Calculated properties

Calculations on a neutral As monovacancy in Tl3Al3P3SbAs2 [P31m, #157] (36-site supercell) with LDA (remark: doubtful) yield a total spin moment per cell of 0.248 Bohr magnetons and a highest spin moment of any atom of 0.009 Bohr magnetons.
Calculations on S replacing P in B6P (boron subphosphide) [R-3m, #166] (sublattice concentration 1/4) with r²SCAN yield a total spin moment per cell of 0.998 Bohr magnetons and a highest spin moment of any atom of 0.351 Bohr magnetons.
With PBEsol, we obtain for Ta replacing Hf in HfSiC2 [R3m, #160] (sublattice concentration 1/7) a total spin moment per cell of 0.915 Bohr magnetons and a highest spin moment of any atom of 0.086 Bohr magnetons.
Calculations on Al replacing Sn in Mg3ZnSn2O8 [R-3m, #166] (sublattice concentration 1/4) with LDA yield a total spin moment per cell of 0.998 Bohr magnetons and a highest spin moment of any atom of 0.087 Bohr magnetons.
Calculations on a neutral Pb self-interstitial in B1 lead monoselenide (32-site supercell) with r²SCAN (remark: doubtful) yield a total spin moment per cell of 0.500 Bohr magnetons and a highest spin moment of any atom of 0.038 Bohr magnetons.
Calculations on Pb replacing In in wurtzite indium monoantimonide (5.56% Pb substitution) with PBEsol0 yield a total spin moment per cell of 3 Bohr magnetons and a highest spin moment of any atom of 0.085 Bohr magnetons.
Calculations on Cl replacing O (site 1 of 3) in ScLuAl2O6 [P-3m1, #164] (sublattice concentration 1/18) with PBE yield a total spin moment per cell of 0.938 Bohr magnetons and a highest spin moment of any atom of 0.151 Bohr magnetons.
Calculations on Te substituting for I (next to 2 Cd) in CdHgI4 [P-4m2] (12.5% Te) with PBE+D3(BJ) (remark: doubtful) yield a total spin moment per cell of 1 Bohr magnetons and a highest spin moment of any atom of 0.375 Bohr magnetons.